compound, system, functional, remark, result
gaseous Zr(nBu)(NMe2)3, -, PBE0-D3(BJ), -, dipole moment 1.47 D; HOMO energy -5.87 eV; calculated HOMO-LUMO gap 5.56 eV; zero-point energy 956.1 kJ/mol; standard entropy at 298 K 648 J/(mol K); harmonic wavenumber of the strongest infrared band 2967 cm-1
adsorbate-free TiN(100), "ordered monolayer of the thiol C11H24S (R-SH → RS* + ½ H2, R = undecyl), 3.2 molecules per nm², 2 per cell", optB88-vdW on rev-vdW-DF2 geometries, not checked against measurements; noisy by about 0.05 eV, work function of the uncoated surface 3.19 eV
silicon nitride (Si3N4), "N primary knock-on atom (PKA), β-Si3N4 structure, off the threefold axes, bonded to 3 Si, 182-atom cell at 0 K, kicked about 3° off [10-10], 74° from pointing at a bonded neighbour, on a line that passes 0.2 Å from the N atom 4.2 Å ahead, one trajectory after a recoil of 20.6 eV", RPBE on r²SCAN geometries, not checked against measurements, energy stored in the relaxed damage 9.55 eV
amorphous hydrogenated silicon carbonitride (a-SiCN:H) containing 39 at.% hydrogen (Si36N22C28H54 model), "reaction Si-H + CH3OH → Si-OCH3 + H2 of one molecule with one Si-H bond, at one 1.5 Å bond picked for a low transition state, with the attacked Si bonded to 2 H, 1 N and 1 C, and the leaving H to 1 Si", r²SCAN on r²SCAN+rVV10 geometries, "barely checked against measurements; the glass is a bond-switching model; probably about 0.2 eV too low, to judge by coupled cluster on molecules", transition-state energy (relative to the free gas and the empty glass) 1.23 eV; activation barrier (from the molecule's lowest state beside the bond) 1.53 eV